BiRuSe (No. 14), vacant Se site by r2SCAN with HSE06 band edges → transition level above valence band (-1/-2) 0.66 eV, transition level below conduction band (-1/-2) 0.28 eV
zinc blende CdTe (No. 216), tellurium divacancy by HSE06 → transition level above valence band (+4/+2) 0.36 eV, transition level below conduction band (+4/+2) 1.15 eV, transition level above valence band (+2/0) 1.11 eV, transition level below conduction band (+2/0) 0.41 eV
Hg₃MgTe₄ (No. 215), Li replacing Hg by HSE06 → transition level above valence band (0/-1) 0.03 eV, transition level below conduction band (0/-1) 0.74 eV
CuFSSr (No. 129), Cl replacing S by DD-RSH-CAM → transition level above valence band (+1/-1) 2.94 eV, transition level below conduction band (+1/-1) 0.99 eV
4H-CSi, Co in an interstitial position by r2SCAN with HSE06 band edges → transition level above valence band (0/-1) 1.84 eV, transition level below conduction band (0/-1) 1.30 eV
CsSm(CO3)2 (C2/c), interstitial H by HSE06 (remark: 4f levels left out) → transition level above valence band (+1/-1) 3.79 eV, transition level below conduction band (+1/-1) 2.25 eV
O₁₀Si₃SrY₂ (No. 2), vacant Sr site by r2SCAN with HSE06 band edges → transition level above valence band (+2/+1) 0.90 eV, transition level below conduction band (+2/+1) 5.92 eV, transition level above valence band (-1/-2) 1.86 eV, transition level below conduction band (-1/-2) 4.95 eV
BaN₂Zr (No. 129), Zr-on-Ba antisite defect by HSE06 (remark: further charges may be stable) → transition level above valence band (+2/+1) 2.05 eV, transition level below conduction band (+2/+1) 0.02 eV, transition level above valence band (+1/0) 2.07 eV, transition level below conduction band (+1/0) 0.00 eV